Formula; Case; Theory; Remark; ΔE_ZPE for the barrier measured from the adsorbed state [eV]; Zero-point correction to the apparent activation barrier, measured from the separated reactants [eV]; ZPE contribution to the adsorption energy of the unreacted adsorbed state [eV]
Si(100)-(2×1):Cl with one Cl on each dimer atom; "etch step Cl2(g) → Cl (near the surface, with no covalent bond to it) + Cl (on a further Si), with none of the surface's bonds parted (the first reaction of Cl2 near the Si-Ge back bond of (*Ge)SiCl3; once the site has reacted with 2 Cl2; Ge in place of three of the site's Si neighbours), A = 1.18 nm² per surface cell"; r²SCAN+rVV10; includes the strain of a crowded layer; -0.01; 0.00; 0.01